Computed values

formula & case & functional & remark & result \\
\hline
polar orthorhombic (Pca21) HfO2 with Ce on 6.25% of the cation sites, with the dopants filling adjacent cation planes in turn, normal to the polar phase's c axis & stress-free, Hf30Ce2O64 cell, uniform polarization reversal with the polar and spacer layers swapping roles & r2SCAN+rVV10 & this method missed its lab check; another path to the same state is lower; real films switch at far lower fields & intrinsic coercive field from the path's steepest slope (forward) 15.8 MV/cm; intrinsic coercive field from the path's steepest slope (backward) 15.9 MV/cm \\
conversion of [Sn(H$_{2}$O)$_{5}$]²⁺ to dissolved [Sn(C$_{2}$O$_{4}$)(H$_{2}$O)$_{2}$] in water with uptake of one C$_{2}$O$_{4}$²⁻ and loss of 3 H$_{2}$O & ligand, in any protonation state: oxalate & r2SCAN-D4/SMD//B3LYP-D4 with no outer waters & the same calculation in ωB97M-V/SMD missed its lab check; the method's mean absolute error on like measurements is 8.8 log units & log10 of the binding constant at 25 °C 20.8 \\
gaseous NbF5 & name: niobium pentafluoride & CCSD(T)//ωB97X-D3(BJ) & not checked against measurements & vertical ionization energy 15.27 eV; adiabatic ionization energy 13.28 eV; vertical electron affinity 1.18 eV; adiabatic electron affinity 1.90 eV; anion vertical detachment energy 2.58 eV \\
gas-phase reaction SiCl3(CH2CH2CH3) + Si(OOH)(OSiH3)3 → Si(OSiH3)3(OOSiCl2(CH2CH2CH3)) + HCl & second reactant: a molecular model of a hydroperoxide; surface modeled: silica & ωB97M-V//ωB97X-D3(BJ) & not checked against measurements & reaction enthalpy at 298 K -15.6 kJ/mol; Gibbs energy of reaction at 100 °C and 1 bar 6.1 kJ/mol; Gibbs energy of reaction at 200 °C and 1 bar 12.7 kJ/mol; Gibbs energy of reaction at 300 °C and 1 bar 19.3 kJ/mol; Gibbs energy of reaction at 400 °C and 1 bar 26.0 kJ/mol \\
freestanding anatase-phase (I41/amd) TiO$_{2}$ nanosheet with (101) faces and 4 cation layers & 2×1 slab, coverage of 1 H$_{2}$O per 39 Å² on each face & r2SCAN on r2SCAN+rVV10 geometries & the same calculation in r2SCAN+rVV10 missed its lab check & surface energy (mean of both faces, relative to the crystal and free H2O at 0 K) 0.3 J/m²; energy change from the bare film (per H2O taken up, negative if favorable) -0.907 eV \\
polar orthorhombic (Pca21) Hf$_{0.5}$Zr$_{0.5}$O$_{2}$ with Ge on 6.25% of the cation sites & ε = -2% (biaxial), (111) film, Hf$_{15}$Zr$_{15}$Ge$_{2}$O$_{64}$ SQS supercell, uniform P reversal along the tetragonal-mediated path & DFT (LDA) & the same calculation in r2SCAN+rVV10 missed its lab check; the tetragonal structure is distorted; real films switch at far lower fields & intrinsic coercive field from the path's steepest slope (forward) 13.6 MV/cm; intrinsic coercive field from the path's steepest slope (backward) 9.9 MV/cm \\
HexSH adsorbed on bare RuO2(110) & molecular adsorbate, areal density 0.85 nm⁻² & r2SCAN+rVV10 & this method missed its lab check; the slab's magnetism is unchecked; the slab's magnetism is probably much exaggerated; at best metastable, as a reacted form is lower in r2SCAN+rVV10 & adsorption energy (negative if bound) -2.57 eV \\
α-quartz silica & (P$_{\mathrm{Si}}$–P$_{\mathrm{Si}}$) defect complex, q = +1, S = 1/2, approximately C1 symmetry & DD-PBE0 on HSE06 geometries & this charge is never the stable one & net spin on all the O atoms 0.43 electrons; net spin on all the P atoms 0.56 electrons; net spin on all the Si atoms 0.01 electrons \\
Rh-for-Ta substitution in amorphous Ru$_{50}$Ta$_{50}$ & average over sites & PBEsol on r2SCAN geometries & not checked against measurements; a learned potential made the glass; only 2 sites gave a value; sites were chosen for an easy hop of the host's atom & binding energy to a neighbouring Ta vacancy (positive if they attract) -0.09 eV; barrier to hop into a neighbouring Ta vacancy 1.26 eV \\
host O atom near the interface of a-SiO$_{2}$ on a-InGaZnO$_{4}$ & 2.2 Å into the amorphous InGaZnO4 from interface 1, total charge +1, reaction: O-H → H on another O, sought towards the channel's middle & DFT-r2SCAN & one path at one site in one model; not checked against measurements & forward barrier 0.41 eV \\
F–Pt pair (neutral atoms, isolated) & ΔE = E$_{pair}$ − ΣE_atom, lowest electronic state identified & scalar-relativistic Hartree-Fock & not checked against measurements & interaction energy (0.25 Å apart) 6744.3 eV; interaction energy (0.3 Å apart) 4335.7 eV; interaction energy (0.35 Å apart) 2894.2 eV; interaction energy (0.4 Å apart) 2010.7 eV; interaction energy (0.45 Å apart) 1439.3 eV; interaction energy (0.5 Å apart) 1047.0 eV \\
gas-phase conversion of SiH$_{3}$N(CH$_{3}$)$_{2}$ to SiH$_{2}$ClN(CH$_{3}$)$_{2}$ via protonolysis by HCl with release of H$_{2}$ & - & CCSD(T)//ωB97X-D3(BJ) & the same calculation in ωB97M-V missed its lab check on activation energies & activation enthalpy at 298 K (from separated reactants, singlet path) 120.4 kJ/mol \\
platinum incorporated at one Si lattice site 4.4 Å beneath the Si-terminated (112) surface of MoSi$_{2}$ (tetragonal) & - & RPBE on rescaled rev-vdW-DF2 geometries & the same calculation in rev-vdW-DF2 missed its lab check on pure metals & substitution energy (Pt taken from solid Pt, Si returned to solid Si) 2.11 eV \\
gas-phase reaction POCl3 + HF → POFCl2 + HCl & - & r2SCAN-D4//PBE0-D3(BJ) & not checked against measurements; the barrier from the reactants' complex may be much higher & activation enthalpy at 298 K (one step, from separated reactants) 170.1 kJ/mol \\
SiCl$_{4}$ adsorbed on Mo(110)-(2×1)-O with 0.5 ML O in threefold hollows & molecular adsorbate, areal density 0.89 nm⁻² & vdW-DF2 & not checked against measurements; at best metastable, as a reacted form is lower in r2SCAN+rVV10 & adsorption energy (negative if bound) -0.43 eV \\
adsorbed C$_{2}$H$_{5}$ on the Ru/Si-terminated (110) surface of CsCl-type RuSi & - & optB88-vdW//rev-vdW-DF2 & the same calculation in rev-vdW-DF2 missed its lab check & formation energy (against CH4(g) and H2(g)) 1.08 eV \\